1. Al₃MnTi₂ (space group P6₃/mmc): r2SCAN total magnetic moment per atom 0.00 μB/atom
2. Ag3NpF8 (space group I4/mmm): r2SCAN+U magnetisation μ0M 0.13 T, spin polarization at the Fermi level 100 %
3. MnPt (space group P4/mmm): r2SCAN average imaginary part of the interband relative permittivity (800–2500 nm) 16
4. In₈Ni₆Mg (space group R3̄): r2SCAN interband part of Im ε(ω) at a photon energy of 0.5 eV 31, interband part of Im ε(ω) at a photon energy of 0.75 eV 17, interband part of Im ε(ω) at a photon energy of 1 eV 18, interband part of Im ε(ω) at a photon energy of 1.25 eV 16, interband part of Im ε(ω) at a photon energy of 1.5 eV 15, interband part of Im ε(ω) at a photon energy of 2 eV 19